Calculated properties

According to r²SCAN, GaSb (F-43m) with Te on 6.25% of the Sb sites (1.1×10²¹ cm⁻³) (periodic array of neutral dopants, at the undoped r2SCAN+rVV10 lattice, site symmetry -43m) (remark: not checked against measurements) has a mean nearest-neighbor distance of Te of 2.733 Å, a displacement of Te from the lattice site of 0.00 Å and a mean nearest-neighbor distance of the replaced atom in the undoped host of 2.643 Å.